Hf0.87Lu0.13O0.774N0.774 glass / r²SCAN+rVV10 (remark: a learned potential made the glass) / density: 9.953 g/cm³ / Young's modulus: 154 GPa / mean coordination of the cations: 5.77 / mean bond length: 2.150 Å / formation energy: -2.69 eV/atom
Ge24As46Te30 glass / r²SCAN with HSE06's shift (remark: a learned potential made the glass; this method failed a lab check: Tauc gap, between like materials) / theoretical Tauc gap: 0.701 eV
Hf0.78Lu0.22O0.756N0.756 glass / r2SCAN (remark: a learned potential made the glass) / static dielectric constant: 22.5
amorphous Ge44Sb20As6Te30 / r²SCAN+rVV10 (remark: a learned potential made the glass) / density: 5.620 g/cm³ / Young's modulus: 37.4 GPa / mean coordination: 3.22 / mean bond length: 2.664 Å / formation energy: 0.0939 eV/atom